With r2SCAN meta-GGA, we obtain for Li<sub>2</sub>SrAg<sub>2</sub>Sb<sub>2</sub> (lithium strontium silver antimonide) (space group R-3m) an electrons per atom (filled shells, Ag 4d) of 9.9, a band centre from the Fermi level (filled shells, Ag 4d) of -5.28 eV, an electrons per atom (filled shells, Sb 5s) of 1.7, a band centre from the Fermi level (filled shells, Sb 5s) of -9.78 eV, an electrons per atom (filled shells, Sb 5p) of 4.6 and a band centre from the Fermi level (filled shells, Sb 5p) of -2.66 eV.